InAlSe3 [#160] | LDA | average electron effective mass 0.11 m0
NbCl3Br [#12] | LDA | average electron effective mass 1.28 m0